First-principles data

* Ga2AsBi [R3m], on the lattice of Ga2AsSb: PBE mean distance to the nearest neighbour 2.525 Å, mean distance from the Bi site to its 4 nearest neighbours 2.678 Å
* SeMoO6, sheet: PBEsol mean distance to the nearest neighbour 1.728 Å, height between the outermost atoms 6.700 Å, lattice constant a 3.523 Å, lattice constant b 3.839 Å, mean distance from the Se site to its 5 nearest neighbours 1.907 Å
* tetragonal La2CoO4 [I4/mmm], +2% biaxial strain in the (110) plane, other dimensions held: PBE mean distance to the nearest neighbour 2.182 Å, shortest distance from La to its first shell of neighbours 2.370 Å, longest distance from La to its first shell of neighbours 2.817 Å
* ZrHfTe2Se2, 2D slab, +0.8% biaxial strain in its plane: PBE mean distance to the nearest neighbour 2.756 Å, height between the outermost atoms 3.367 Å, shortest distance from Te to its first shell of neighbours 2.917 Å, longest distance from Te to its first shell of neighbours 2.937 Å
* V2ErGdO8 [I-4m2], +1.2% shear strain between [110] and [001]: PBE mean distance to the nearest neighbour 1.822 Å, shortest distance from O to its first shell of neighbours 1.716 Å, longest distance from O to its first shell of neighbours 1.722 Å
* Mo2GaC [P63/mmc], on the lattice of Nb2GaC: PBE mean distance to the nearest neighbour 2.333 Å, mean distance from the Mo site to its 3 nearest neighbours 2.147 Å
* Cr2CdO4 [Fd-3m], on the lattice of CoCr2O4: PBEsol mean distance to the nearest neighbour 1.926 Å, mean distance from the Cd site to its 4 nearest neighbours 2.020 Å
* MoS2, 2D slab, -2.4% biaxial strain in its plane: PBE mean distance to the nearest neighbour 2.396 Å, height between the outermost atoms 3.178 Å, shortest distance from S to its first shell of neighbours 2.396 Å, longest distance from S to its first shell of neighbours 2.396 Å
* In2MgSiO6 [P-6m2], on the lattice of MgIn2GeO6: PBE mean distance to the nearest neighbour 1.946 Å, mean distance from the Si site to its 5 nearest neighbours 1.866 Å
* GaSrGeH [P3m1], +2% biaxial strain in the (10-10) plane, other dimensions held: PBE mean distance to the nearest neighbour 2.171 Å, shortest distance from H to its first shell of neighbours 1.814 Å, longest distance from H to its first shell of neighbours 1.814 Å
* ordered Ca0.5Sr0.5O2 [I422], +3% uniaxial strain along [001], other dimensions held: PBEsol mean distance to the nearest neighbour 1.845 Å, shortest distance from O to its first shell of neighbours 1.491 Å, longest distance from O to its first shell of neighbours 1.491 Å
* Ti2CaBaO6 [Fm-3m], on the lattice of BaSrTi2O6: PBEsol mean distance to the nearest neighbour 2.134 Å, mean distance from the Ca site to its 12 nearest neighbours 2.788 Å